DFT results

| Crystal | System | Functional | Remark | Result |
|---|---|---|---|---|
| α-cristobalite SiO2(101) at a hydroxyl coverage of 4.9 nm⁻² (one OH per silanol Si) | reaction O-SiHCl2* + H → O-SiHCl* + HCl (ligand's removal by a hydrogen atom; following O-H* + SiHCl3 → O-SiHCl2* + HCl; the grafted Si is bonded to one O of the surface), lateral cell size 1.63 nm² | HSE06-D3(BJ)//r2SCAN+rVV10 | not checked against measurements | activation barrier (from the adsorbed state) 0.72 eV; transition-state energy (relative to the separated reactants) 0.70 eV; reverse barrier (from the adsorbed products) 0.71 eV; overall barrier (largest rise from any state to a later one, desorption included) 0.72 eV |
| clean stepped Si(001)-2×1 with rebonded SB steps | reaction SiH2(g) → SiH2* (addition to dangling bonds; the Si atom bridges the two sites) at the two atoms of the upper terrace's last dimer (bare Si and bare Si), lateral cell area of 4.73 nm² | r2SCAN+rVV10 | this method missed its lab check on barriers; no saddle was found; the steps were kept buckled, though a level form with spins is lower in some methods | activation barrier (from the start of the path) 0.00 eV |
| β-Si3N4(0001) substrate with reactive-site densities of 6.0 NH2/nm² and 6.0 NH/nm² | reaction N-H* + Ir(acac)3 → N-Ir(acac)2* + Hacac (first ligand exchange), lateral cell area of 1.50 nm² | RPBE//r2SCAN+rVV10 | r2SCAN+rVV10 missed its lab check on barriers | activation barrier (from the adsorbed state) 2.20 eV; reverse barrier (from an intermediate) 0.65 eV; overall barrier (largest rise from any state to a later one, desorption included) 3.03 eV |
| aminated monoclinic HfO2(001), with 3.8 bridging NH2 and 3.8 bridging OH per nm² | reaction O-H* + SiMe3(NMe2) → O-SiMe3* + HNMe2 (SiMe3(NMe2) = (dimethylamino)trimethylsilane), 1.06 nm² cell | r2SCAN+rVV10 | this method missed its lab check on barriers; a lower path may exist; the slab has a lower form | activation barrier (from the adsorbed state) 2.17 eV; transition-state energy (relative to the separated reactants) 1.45 eV |
| unpassivated Ge(111)-2×2 surface with germanium adatoms | reaction BH3(g) → BH2* + H* (dissociative adsorption; BH2 goes to the Ge rest atom and H to the Ge adatom) at an adatom and the nearest rest atom (bare Ge and bare Ge), lateral cell area of 1.66 nm² | rev-vdW-DF2//r2SCAN+rVV10 | r2SCAN+rVV10 missed its lab check on barriers; other bonds change too | activation barrier (from the adsorbed state) 1.10 eV; transition-state energy (relative to the separated reactants) -0.02 eV; reverse barrier 0.32 eV |
| Si0.5Ge0.5(100) 2×1 with a single H bonded to each dimer atom | etch step (*Ge)(*GeH)(*Si)SiH + HF(g) + H2O(g) → (*Ge)(*GeH)(*Si)SiF + H2(g) + H2O(g) (HF replacing H, with H2O as the proton's relay), four-coordinate silicon site, initial bond distances 1.49 Å to hydrogen, 2.36 Å to silicon, 2.40 and 2.45 Å to germanium, 1.22 nm² cell | RPBE//r2SCAN+rVV10 | r2SCAN+rVV10 missed its lab check on barriers; one random arrangement of the alloy | activation barrier (from the adsorbed state) 0.94 eV; transition-state energy (relative to the separated reactants) 1.00 eV; reverse barrier (from the adsorbed products) 1.77 eV; overall barrier (largest rise from any state to a later one, desorption included) 1.00 eV |
| amorphous Al2O3 with 7.2 OH per nm² | reaction C2H3O2* + H2 → AcOH + H* at a full inhibitor layer of acetic acid (bound by AcOH + OH* → C2H3O2* + H2O; 5.4 per nm²), 1.11 nm² cell | HSE06-D3(BJ)//r2SCAN+rVV10 | r2SCAN+rVV10 missed its lab check on layers' densities and losses; one patch of a glass that a learned potential made; the reference surface relaxed to a lower form; the slab has a lower form | activation barrier (from the adsorbed state) 1.36 eV; transition-state energy (relative to the separated reactants) 1.26 eV; reaction energy (from the separated reactants to the adsorbed products) 1.17 eV; reaction energy (from the separated reactants to the separated products) 1.75 eV; desorption energy of the gaseous product 0.57 eV |